DFT results

RPBE ΔSCF on r2SCAN+rVV10 geometries gives a surface N atom (bonded to 3 Ti, and to Ga of the adsorbate; level with the adsorbate-free surface's top heavy atom) beside the adsorbed product of the step N-H* + GaMe3 → N-GaMe2* + CH4 on fully NH-covered TiN(111), with NH on the N sites that continue the bulk lattice (coverage = 1.08/nm2) (remark: its lab check passed, but had no case like this; an idealized termination; the product may have lower forms) a binding energy of the N 1s photoemission line (zero at the Fermi level, calibrated using one measured line) of 396.07 eV and a nitrogen 1s core-electron binding energy shift (ΔCEBE) from the same level in the substrate of -1.15 eV.

r2SCAN ΔSCF on r2SCAN+rVV10 geometries predicts that a surface N atom (bonded to 4 Ta, and to Hf of the adsorbate; 0.2 Å above the adsorbate-free surface's top heavy atom) beside intact adsorbed Hf(NEtMe)4 on bare cubic TaN(100), distorted (coverage 0.65 per nm²) (remark: its lab check passed, but had no case like this; the thin slab distorts; the surface is metastable, as it has a lower form; the slab is probably too thin, so it may be 0.4 eV off) has a binding energy of the N 1s photoemission line (zero at the Fermi level, calibrated using one measured line) of 397.83 eV, a nitrogen 1s core-electron binding energy shift (ΔCEBE) from the same level in the substrate of -0.59 eV, a N 1s BE shift from the substrate line (initial-state part only) of -0.72 eV and a final-state relaxation term in BE(N 1s) − BE(substrate N 1s) of 0.13 eV.

RPBE ΔSCF on r2SCAN+rVV10 geometries gives an N atom (bonded to 2 C and Zr, and to Cu of the surface; one of 2 alike) of intact adsorbed Zr(NEtMe)4 on clean (111) surface of copper (coverage = 0.67/nm2) (remark: its lab check passed, but had no case like this) a binding energy of the N 1s photoemission line (zero at the Fermi level, calibrated using one measured line) of 398.10 eV.